Calculated properties

Crystal	Space group	System	Method	Average electron effective mass [m_0]
CaK2Se2	P-3m1	+0.8% biaxial strain in the (10-10) plane	PBEsol+D3(BJ)	0.24